Simulation summary

## NbCo₅ (space group No. 65)
DFT-PBEsol results
mean density of states in a window of roughly ±0.2 eV centred on EF: 1.095 states/eV per atom
spin polarization near the Fermi level: -39.86 %
arithmetic mean of the Voigt and Reuss shear moduli: 111.1 GPa
Young's modulus E in the Hill approximation: 288.1 GPa
highest spin magnetic moment among all atomic sites: 1.242 μ_B
Poisson's ratio (Hill): 0.297

## ZrPdCuSn (space group F-43m)
DFT-r2SCAN results
mean density of states in a window of roughly ±0.2 eV centred on EF: 0.337 states/eV per atom
Fermi-surface average of vF: 6.793 10⁵ m/s

## La₂CdCu (space group No. 38)
r2SCAN+D3(BJ)-ATM+SOC results
mean density of states in a window of roughly ±0.2 eV centred on EF: 1.035 states/eV per atom
Fermi-surface average of vF: 2.610 10⁵ m/s

## La₃Zn₂Ga (space group No. 123), -1.5% (100) biaxial strain
BLYP results
mean density of states in a window of roughly ±0.2 eV centred on EF: 1.156 states/eV per atom
strain energy per atom: 2.549 meV atom⁻¹
half-trace of the in-plane stress tensor (compression negative): -0.929 GPa

## Pd₂Cd₅Cu (space group No. 65), at the lattice parameters of Pd₂Cd₅Au
DFT-r2SCAN results
mean density of states in a window of roughly ±0.2 eV centred on EF: 0.315 states/eV per atom

## La₃ZnIn₂ (space group No. 123), +2.25% (001) biaxial strain
r2SCAN+SOC results
mean density of states in a window of roughly ±0.2 eV centred on EF: 0.840 states/eV per atom
strain energy per atom: 5.196 meV atom⁻¹
half-trace of the in-plane stress tensor (compression negative): 1.223 GPa

## Mn2InSn (space group P4/mmm)
rev-vdW-DF2 results
remark: not the ground state
mean density of states in a window of roughly ±0.2 eV centred on EF: 0.710 states/eV per atom
Fermi-surface average of vF: 3.456 10⁵ m/s
spin polarization near the Fermi level: -17.03 %
highest spin magnetic moment among all atomic sites: 2.975 μ_B

## NiCu4Al5 (space group P4/mmm)
DFT-HSE06 results
mean density of states in a window of roughly ±0.2 eV centred on EF: 0.159 states/eV per atom